Simulation summary

Within DFT-PBEsol, Pb6Se2STe3 [Cm, no. 8] is found to have a mixing energy relative to Pb2SeTe and Pb2STe in the Cm structure of -1.227 meV per atom.